crystal, space group, system, functional, remark, result
4H-SiC, P63mc, "vacancy of C next to a vacancy of C, on the hexagonal site of C and the quasi-cubic site of C, net spin 1 μB at charge +3 and 0 μB at charge +2", DD-r2SCAN, the pair isn't bound at some charges; such values missed their lab check, "vertical PL energy, conduction band electron captured by the defect at q = +3 2.23 eV; vertical optical transition energy for hole ionization at q = +3 1.28 eV"
Ir(111) with 1.0 Cl/nm² on the terrace, -, "etch step *Ir + *Cl → IrCl(g) (the Ir is an adatom, and takes Cl from the terrace), in-plane supercell area: 1.02 nm2", r2SCAN+rVV10, not checked against measurements; the saddle may be that of another motion, kinetic barrier 0.16 eV; reverse reaction barrier with the products still adsorbed 0.53 eV
aqueous half-reaction [CrF3(H2O)3] + e⁻ ⇌ [CrF3(H2O)]⁻ + 2 H2O, -, -, PBE0-D3(BJ)/SMD//B3LYP-D4 with no outer waters and a literature proton hydration energy, the same calculation in ωB97M-V/SMD missed its lab check; the method's mean absolute error on like measurements is 0.38 V; a structure keeps a stray imaginary mode, standard redox potential (vs. SHE) -0.73 V
reaction of adsorbed H₂ with adsorbed O to give adsorbed OH and adsorbed H on Mo(110) pre-covered with 10.7 O atoms per nm², -, periodic surface cell of 1.12 square nanometres, rev-vdW-DF2, "the layer has a lower arrangement that the search missed; the layer rearranges into a higher form than its reference, and a lower one may exist", "stretched H–H distance of the dissociating bond in the transition state 1.07 Å; dTS(H-O), forming bond 1.27 Å; ν_imag of the transition state (magnitude, slab frozen) 1316 cm^-1; net charge on the adsorbate at the saddle point (Bader partitioning) -0.95 e; E_ZPE(TS) − E_ZPE(IS) -0.05 eV"
isolated neutral Ar–Tc atom pair, -, "lowest-energy state found, μ > 0 for Tc(δ+) polarity", scalar-relativistic r2SCAN, -, dipole moment μ at an interatomic distance of 0.25 Å -0.11 D; dipole moment μ at an interatomic distance of 0.3 Å -0.40 D; dipole moment μ at an interatomic distance of 0.35 Å -1.53 D; dipole moment μ at an interatomic distance of 0.4 Å -3.02 D; dipole moment μ at an interatomic distance of 0.45 Å 0.15 D; dipole moment μ at an interatomic distance of 0.5 Å -0.13 D
tetragonal HfO₂, -, scandium-on-hafnium substitution (Sc_{Hf}), DFT (r2SCAN), -, "nearest-neighbour distance dNN of Sc (neighbour: O), charge +1 2.01 Å; off-center displacement of Sc (charge state +1) 0.30 Å"
clean (0001) surface of cobalt, -, "reaction MoCl5 → MoCl4* + Cl* at a full inhibitor layer of bis(dimethylamino)dimethylsilane (bound by SiMe2(NMe2)2 → SiC6H17N2* + ½ H2; 0.7 per nm²), 1.47 nm² supercell, gas pressure 10 Pa", transition-state theory on r2SCAN+rVV10, not checked against measurements; other bonds change too; with estimated vibrations, "lg(r_net / s⁻¹) per site, competing pathways excluded, T = 250 °C 4.1; lg(r_net / s⁻¹) per site, competing pathways excluded, T = 400 °C 4.1; lg(r_net / s⁻¹) per site, competing pathways excluded, T = 550 °C 4.0"
(CH₃)₃CN adlayer on the Si-terminated TaSi₂ (10-12) facet, -, periodic surface cell of 1.53 square nanometres, RPBE//rev-vdW-DF2, not checked against measurements, "adsorbate formation energy, averaged over all adsorbates at 0.7/nm², with respect to CH₄(g), NH₃(g) and H₂(g) 3.51 eV; adsorbate formation energy, averaged over all adsorbates at 1.3/nm², with respect to CH₄(g), NH₃(g) and H₂(g) 3.49 eV; adsorbate formation energy, averaged over all adsorbates at 2.0/nm², with respect to CH₄(g), NH₃(g) and H₂(g) 3.55 eV; adsorbate formation energy, averaged over all adsorbates at 2.6/nm², with respect to CH₄(g), NH₃(g) and H₂(g) 3.68 eV; adsorbate formation energy, averaged over all adsorbates at 3.3/nm², with respect to CH₄(g), NH₃(g) and H₂(g) 3.97 eV; adsorbate formation energy, averaged over all adsorbates at 3.9/nm², with respect to CH₄(g), NH₃(g) and H₂(g) 4.38 eV"